DFT results

Task: estimate the r2SCAN result for the rhombohedral Ru2Pt(0001) surface (R-3m, rhombohedral).
Answer: surface energy γ 1.27 J/m²

Task: estimate the HSE06 result for tetragonal Ca7Cu8ZnO16 (P-4m2, tetragonal).
Answer: density ρ 4.92 g/cc

Q: What does r2SCAN+rVV10 give for orthorhombic Cs12Ag6BiTa5Te24 (F222, orthorhombic)?
A: The net spin moment is 0.00 μB per atom.

Q: What does r2SCAN give for the tetragonal SmNi2Si2(105) surface (I4/mmm, tetragonal) (no spin)?
A: The surface energy γ is 1.68 J/m².

Q: What does r2SCAN give for orthorhombic Y5ZrAl3Si6 (Imm2, orthorhombic)?
A: The average energy of a set of vacancies is 2.15 eV.

Q: What does HSE06 give for BiF5 (Pnma)?
A: The computed minimum direct band gap is 4.16 eV and the computed band gap with SOC is 4.21 eV.

Task: estimate the r2SCAN+U result for monoclinic Co3AsO8 (C2/m, monoclinic).
Answer: shear elastic modulus 82 GPa and Young's modulus E 202 GPa

Task: estimate the r2SCAN result for trigonal NaFe12Sb6 (P-31m, trigonal).
Answer: formation energy per atom 0.00 eV/atom

Q: What does the study of adsorption in HSE06 (starting from r2SCAN's structures) give for the (110) facet of cubic LiMgN (lithium magnesium nitride) (F-43m, cubic) (remark: at this coverage)?
A: The HSE06-calculated hydrogen adsorption energy ΔE_H is -1.08 eV.

Q: What does r2SCAN give for Mn9Pt2B8 (Pbam)?
A: The formation energy per atom is -0.38 eV/atom.

Q: What does r2SCAN give for monoclinic Co3Rh (C2/m, monoclinic)?
A: The maximum magnetic moment on an individual atom is 2.14 μB, the J_s is 1.65 T, the absolute spin polarisation at the Fermi level is 60 % and the energy by which FM order is favored over the best competing order is 67 meV per magnetic atom.

Q: What does r2SCAN+rVV10 give for HoAsO4 (I41/amd)?
A: The K_0 is 155 GPa.

In the lab, LaF3 (P-3c1) shows a formation enthalpy of -421 kcal/mol (298 K).
Task: estimate the r2SCAN result for LaF3 (Pnma).
Answer: formation energy per atom -4.51 eV/atom

Task: estimate the r2SCAN+rVV10 result for monoclinic Ir2As2TeSe (P2_1, monoclinic).
Answer: shear elastic modulus 105 GPa and Young's modulus E 260 GPa

Task: estimate the PBEsol result for tetragonal SrRuSi (P4/nmm, tetragonal).
Answer: K_0 35 GPa

Q: What does r2SCAN give for the monoclinic CoNi23Ga12Sb12(100) surface (C2/m, monoclinic)?
A: The non-dissociative CH4 adsorption energy with the r2SCAN functional is -0.05 eV.

Task: estimate the r2SCAN+rVV10 result for Zn2SnSe4 (I-4).
Answer: shear elastic modulus 24 GPa and Young's modulus E 61 GPa

Experiment gives LiF (Fm-3m) a formation enthalpy of -147.45 kcal/mol (single crystal, 298.15 K).
Q: What does r2SCAN give for orthorhombic LiF (lithium fluoride) (Pnma, orthorhombic)?
A: The formation energy per atom is -3.10 eV/atom.

Task: estimate the r2SCAN result for the (110) surface of Rh2HfIn (I4/mmm).
Answer: surface energy γ 2.08 J/m²

Task: estimate the r2SCAN result for hexagonal La3Ni2RuAl3 (P-62m, hexagonal).
Answer: net spin moment 0.00 μB per atom

Task: estimate the r2SCAN result for tetragonal YFe2Si2 (I4/mmm, tetragonal).
Answer: maximum magnetic moment on an individual atom 2.60 μB, J_s 0.75 T, absolute spin polarisation at the Fermi level 14 % and energy by which FM order is favored over the best competing order 37 meV per magnetic atom

Task: estimate the r2SCAN result for He(i) in rhombohedral Sc6Ni13Pt3Si7 (R3m, rhombohedral).
Answer: binding energy of a single interstitial He atom -0.91 eV, relaxation volume Ω_rel of an interstitial helium atom 3.0 Å3 and change in total magnetization of the cell upon insertion of one He atom -1.65 μB

Q: What does r2SCAN+D4 give for tetragonal ZrBiPo2 (I4/mcm, tetragonal) (no spin)?
A: The density ρ is 9.73 g/cc and the density of states at the Fermi level is 0.867 per eV per atom.

Task: estimate the r2SCAN+rVV10 result for the triclinic HgVO3(101) surface (P-1, triclinic).
Answer: surface energy γ 0.57 J/m²